Simulation summary

We ran r2SCAN on Co$_{2}$CaSi (R$\bar{3}$m, No. 166) and found that its average Bader volume of Ca is 15.3 Å³, its average Bader volume of Co is 17.4 Å³ and its average Bader volume of Si is 21.7 Å³.
When PdNi$_{3}$O (Pm$\bar{3}$m, No. 221) is calculated with r2SCAN, the ε″ (interband, 0.5 eV) is 80, the ε″ (interband, 0.75 eV) is 34, the ε″ (interband, 1 eV) is 25, the ε″ (interband, 1.25 eV) is 18, the ε″ (interband, 1.5 eV) is 19 and the ε″ (interband, 2 eV) is 19.
We ran r2SCAN on the 193Ir Mössbauer effect in IrCdAsO$_{6}$ (P$\bar{3}$1c, No. 163) and found that its isomer shift (IS) at the Ir site relative to Ir metal is -0.08 mm/s.
When C$_{14}$H$_{14}$Cl$_{2}$N$_{2}$OZn (P$\bar{1}$, No. 2) is calculated with r2SCAN+rVV10, the effective mass of holes at 29° to the a-axis is 1.7 m_e and the hole mass m$_{h}$ at 2 degrees from [11$\bar{1}$] is 2.0 m_e.
We ran r2SCAN on Ta$_{2}$TeSe$_{2}$ (P2$_{1}$/m, No. 11) and found that its C$_{44}$ is 55.6 GPa, its C$_{55}$ is 46.5 GPa, its C$_{66}$ is 46.3 GPa, its C$_{15}$ is 11.2 GPa, its C$_{25}$ is 9.1 GPa and its C$_{35}$ is 10.8 GPa.
We ran r2SCAN on Sc2N (R-3m) and found that its Sc 3d electron count per atom (filled states) is 1.7, its Sc 3d-band center vs. E$_{F}$ (occupied states) is -2.20 eV, its N 2p electron count per atom (filled states) is 4.2 and its N 2p-band center vs. E$_{F}$ (occupied states) is -4.35 eV.
We ran HSE06 on AgYSrS$_{3}$ (Pnma, No. 62) and found that its calculated smallest direct gap is 2.38 eV and its calculated band-gap energy (incl. SOC) is 2.38 eV.
We ran r2SCAN on Ga$_{2}$Ir$_{2}$Y (P4/nmm, No. 129) and found that its average Bader volume of Y is 15.3 Å³, its average Bader volume of Ir is 23.9 Å³ and its average Bader volume of Ga is 13.3 Å³.
We ran r2SCAN on Ti$_{6}$SiSb$_{2}$ (P$\bar{6}$2m, No. 189) and found that its product of resistivity and electron mean free path along the least favourable axis is 49.0 ×10⁻¹⁶ Ω m².
We ran r2SCAN on Fe$_{2}$HfP$_{2}$ (P$\bar{3}$m1, No. 164) and found that its real relative permittivity (n² − k²) at 633 nm is 1.1 and its ε″(633 nm) is 15.
When La2NiPaS5 (Cmc21) is calculated with r2SCAN, the DOS at the Fermi level is 0.14 per eV per atom.
When CuRb$_{3}$Te$_{2}$ (R$\bar{3}$c, No. 167) is calculated with r2SCAN+rVV10, the heat of formation is -0.90 eV atom⁻¹.